DFT results

crystal & symmetry & method & volume [Å³/atom] \\
\hline
monoclinic Cd2InGaGe2N6 & P21, no. 4 & DFT-r2SCAN & 13 \\